| Formula | Case | Theory | Remark | Result |
|---|---|---|---|---|
| amorphous oxide with a metal composition of In:Ga:Zn = 4:1:1 | O atom (bonded to 4 In; 2.62 Å from the defect) at an O vacancy holding one H (charge +1; as H on metal; the missing O was bonded to 4 In; nearest metals In at 2.1 Å, In at 2.3 Å, In at 2.5 Å, In at 2.6 Å and Ga at 3.3 Å) | LAK on r2SCAN geometries | such values missed their lab check; a learned potential made the glass; the sign means little, as η is near 1 | ¹⁷O quadrupole coupling constant (C_Q) -2.60 MHz |
| amorphous oxide with a metal composition of In:Ga:Zn = 2:1:3 | O atom (bonded to 2 Ga and 2 Zn; 2.29 Å from the defect) at an O vacancy (charge +2; the missing O was bonded to 2 Ga and 2 Zn; nearest metals Ga at 2.1 Å, Zn at 2.2 Å, Zn at 2.4 Å, Ga at 2.4 Å and Zn at 3.2 Å) | LAK on r2SCAN geometries | such values missed their lab check; a learned potential made the glass | ¹⁷O quadrupole coupling constant (C_Q) -3.23 MHz |
| a-InZnO (In:Zn = 1:2) | O atom (bonded to 1 In and 4 Zn; to 1 In and 3 Zn without the defect; 2.85 Å from the defect) at an O vacancy (charge +2; the missing O was bonded to 1 In and 3 Zn; nearest metals Zn at 1.9 Å, Zn at 2.3 Å, In at 2.3 Å, Zn at 2.6 Å and Zn at 2.9 Å) | r2SCAN | such values missed their lab check; a learned potential made the glass; the sign means little, as η is near 1 | ¹⁷O quadrupole coupling constant (C_Q) 2.38 MHz; EFG asymmetry parameter η 0.95 |
| a-InZnO (In:Zn = 1:3) | O atom (bonded to 2 In and 2 Zn at 2.04 to 2.17 Å), defect-free, quenched sample 5 | LAK on r2SCAN geometries | such values missed their lab check; a learned potential made the glass; the sign means little, as η is near 1 | ¹⁷O quadrupole coupling constant (C_Q) 2.40 MHz |
| amorphous oxide with a metal composition of In:Ga:Zn = 1:2:1 | O atom (bonded to 1 In, 1 Ga and 2 Zn; 3.52 Å from the defect) at an O vacancy (charge 0; the missing O was bonded to 2 Ga and 2 Zn; nearest metals Ga at 1.3 Å, Zn at 1.8 Å, Zn at 2.0 Å, Ga at 2.4 Å and Ga at 3.2 Å) | r2SCAN | such values missed their lab check; a learned potential made the glass; includes a lasting rearrangement of the glass | ¹⁷O quadrupole coupling constant (C_Q) 2.15 MHz; EFG asymmetry parameter η 0.13 |
| a-InGaO (In:Ga = 1:5) | O atom (bonded to 1 In and 2 Ga; 3.19 Å from the defect) at an O vacancy holding one H (charge -1; as H on metal; the missing O was bonded to 1 In and 2 Ga; nearest metals Ga at 1.4 Å, Ga at 1.6 Å, In at 2.4 Å, Ga at 2.8 Å and Ga at 3.4 Å) | r2SCAN | such values missed their lab check; a learned potential made the glass; metals trap two of the electrons, and in HSE06 such forms are almost never as stable as charge +1 | ¹⁷O quadrupole coupling constant (C_Q) 5.78 MHz; EFG asymmetry parameter η 0.21 |
| amorphous oxide with a metal composition of In:Ga:Zn = 5:1:3 | O atom (bonded to 3 In and 1 Zn; 3.12 Å from the defect) at an O vacancy holding one H (charge +1; as H on metal; the missing O was bonded to 2 In and 2 Zn; nearest metals Zn at 1.8 Å, In at 2.2 Å, In at 2.2 Å, Zn at 2.9 Å and Zn at 3.5 Å) | LAK on r2SCAN geometries | such values missed their lab check; a learned potential made the glass | ¹⁷O quadrupole coupling constant (C_Q) -1.45 MHz |
| amorphous oxide with a metal composition of In:Ga:Zn = 10:1:1 | O atom (bonded to 4 In; 2.97 Å from the defect) at an O vacancy (charge +2; the missing O was bonded to 4 In; nearest metals In at 2.2 Å, In at 2.4 Å, In at 2.7 Å, In at 2.8 Å and In at 3.5 Å) | LAK on r2SCAN geometries | such values missed their lab check; a learned potential made the glass | ¹⁷O quadrupole coupling constant (C_Q) 4.06 MHz |